DFT results

With r2SCAN+rVV10, we obtain for anatase TiO2 (101) (bulk I41/amd, free-standing slab, 4 cation layers) (2×1 slab, coverage of 1 NH3 per 39 Å² on each face) (remark: not checked against measurements; sensitive to the arrangement of H) a magnitude of the vacuum potential step across the slab of 0.03 eV and a ΔIP vs. bare film (bulk VBM reference, mean of both surfaces) of -1.97 eV.
Calculations on a nonpolar o-phase (Pbcn) ZrO2 (100) film with 6 layers of metal ions and vacuum on both sides (Miller indices referred to a 5.0 × 5.6 × 5.2 Å cell, 1 H2O adsorbed per 29 Å² surface cell on each side) with r2SCAN on r2SCAN+rVV10 geometries (remark: not checked against measurements; the Pbcn crystal isn't quite a minimum; sensitive to the arrangement of H) yield a magnitude of the vacuum potential step across the slab of 0.00 eV.
With r2SCAN on r2SCAN+rVV10 geometries, we obtain for an unsupported (110) nanosheet comprising 8 cationic layers of m-Hf0.5Zr0.5O2 (P21/c) (interleaved Hf and Zr planes, top and bottom surfaces each with 4 H2O adsorbed per 38 Å² cell) (remark: not checked against measurements; some molecules are loosely bound and turn easily; sensitive to the arrangement of H) a magnitude of the vacuum potential step across the slab of 0.12 eV.
With HSE06 on r2SCAN+rVV10 geometries, we obtain for an antipolar Pbca HfO2 (100) slab in vacuum (6 cation layers) (Miller indices referred to a 10.0 × 5.2 × 5.0 Å cell, 1 NH3 adsorbed per 26 Å² surface cell on each side) (remark: not checked against measurements; sensitive to the arrangement of H) a magnitude of the vacuum potential step across the slab of 0.01 eV and a ΔIP vs. bare film (bulk VBM reference, mean of both surfaces) of -2.18 eV.